{"formula": "Co2Ag", "sg": "I4/mcm", "case": "on the lattice of Co2Cu", "xc": "PBEsol", "electronic density of states near the Fermi level (within about 0.2 eV) [states/eV per atom]": 0.948, "spin polarisation in the vicinity of the Fermi level [%]": -69.33, "maximum site-projected spin moment [μB]": 1.548}
{"formula": "Ti3Pt4", "sg": "I4/mmm", "case": "on the lattice of Ti3Cu4", "xc": "r2SCAN", "average nearest-neighbour interatomic distance [angstrom]": 2.528, "mean distance between the Pt site and its first-shell neighbors [angstrom]": 2.740}
{"formula": "FeCo5Ga4 intermetallic", "sg": "P4/mmm", "case": "biaxially strained by +0.8% in the (100) plane", "xc": "PBEsol", "length of lattice vector c [angstrom]": 14.26, "ρ_calc [g/cm³]": 9.127, "average nearest-neighbour interatomic distance [angstrom]": 2.451, "minimum distance from Fe to its nearest neighbors [angstrom]": 2.420, "maximum first-shell Fe–neighbour separation r_max [angstrom]": 2.420, "lattice strain perpendicular to the (100) planes [%]": -0.996}
{"formula": "HfTi2PdNi3P4", "sg": "Pm", "xc": "r2SCAN", "electronic density of states near the Fermi level (within about 0.4 eV) [states/eV per atom]": 0.338, "Voigt–Reuss–Hill shear modulus [GPa]": 84.70, "VRH-averaged elastic modulus E [GPa]": 217.7, "Poisson's ratio νH in the Hill approximation": 0.285, "longitudinal wave velocity of the polycrystalline aggregate [km s⁻¹]": 6.232, "polycrystalline transverse sound velocity [km s⁻¹]": 3.416}
{"formula": "MnCl2 (manganese chloride)", "sg": "Cmc21", "xc": "HSE06", "computed VBM–CBM gap [eV]": 5.0}
{"formula": "CoRh6Ag", "sg": "P4/mmm", "xc": "PBEsol", "remark": "not the ground state", "ρ_calc [g/cm³]": 12.00, "average nearest-neighbour interatomic distance [angstrom]": 2.623, "a [angstrom]": 5.382, "length of lattice vector c [angstrom]": 3.746, "average of the 12 shortest interatomic distances from the Ag site [angstrom]": 2.713}
{"formula": "C4H8I4Sn", "sg": "P-421c", "case": "(110) in-plane biaxial strain of +1.5%, no out-of-plane cell relaxation", "xc": "DD-r²SCANH", "computed VBM–CBM gap [eV]": 5.7}
{"formula": "NbMoN2 (niobium molybdenum nitride)", "sg": "P-3m1", "xc": "PBEsol", "mean atomic volume [A^3/atom]": 10}
{"formula": "Zn5HgSe3Te3", "sg": "P3m1", "case": "under an applied pressure of 1.5 GPa", "xc": "HLE16", "median photon energy of the optical transitions [eV]": 5.303}
{"formula": "LaScAl2O6 (lanthanum scandium aluminum oxide)", "sg": "Imm2", "case": "biaxially strained by +0.8% in the (001) plane", "xc": "PBEsol", "reciprocal of the direction-averaged inverse hole effective mass [m₀]": 1.135, "E_strain [meV atom⁻¹]": 1.323, "average in-plane normal stress (+ tensile, − compressive) [GPa]": 2.893}
{"formula": "Zn4AtI7", "sg": "Cm", "xc": "HSE06", "remark": "doubtful", "electron effective mass [m₀]": 0.38}
{"formula": "Ba4Hf3RuO12 (barium hafnium ruthenium oxide)", "sg": "P4/mmm", "xc": "PBEsol", "magnetic moment [Bohr magnetons per atom]": 0.1}